hydroxylated m-HfO₂(-111) slab with 2.3 singly coordinated and 2.3 bridge-bonded OH groups per nm² of surface, surface Hf atom (bonded to 6 O, and to O of the adsorbate; 2.0 Å below the adsorbate-free surface's top heavy atom) beside reacted SiMe3(OMe) (split into C3H9Si (on O) and CH3O (on Hf)), coverage 0.76 per nm²
functional: r2SCAN on r2SCAN+rVV10 geometries
remark: other products may be lower
Bader charge of Hf (ground state): 2.64 e
Bader charge of Hf (with the core hole, counting its charge): 2.78 e